Simulation summary

- am-HfO2 with a surface OH concentration of 6.7 per nm², F atom (bonded to Si; accepting an H bond from O) of intact adsorbed SiF2, at a coverage of 0.84/nm²: HSE06 ΔSCF on r2SCAN+rVV10 geometries (remark: its lab check passed, but had no case like this; one small patch, and a learned potential made the glass) F 1s binding energy (referenced to the vacuum level of the adsorbate-free surface, calibrated to one measured line) 690.28 eV
- bare (10-10) face of AlN, F atom (bonded to C; F-C 1.30 Å; one of 2 alike) of intact adsorbed hexafluorobutadiene, at a coverage of 1.08/nm²: HSE06 ΔSCF on r2SCAN+rVV10 geometries (remark: its lab check passed, but had no case like this; at best metastable, as a reacted form is lower) F 1s binding energy (referenced to the vacuum level of the adsorbate-free surface, calibrated to one measured line) 693.55 eV